DFT results

compound; symmetry; functional; remark; result
Tl2CrF6; P-3m1; TM; doubtful: the cell isn't fully relaxed; "density of states N(E) averaged over approximately EF ± 0.2 eV 0.299 states/eV per atom; spin polarization near the Fermi level 99.99 %; max. atomic spin moment ms 1.891 μB"
SrAuCu4; P-6m2, #187; vdW-DF-cx; -; density of states N(E) averaged over approximately EF ± 0.2 eV 0.434 states/eV per atom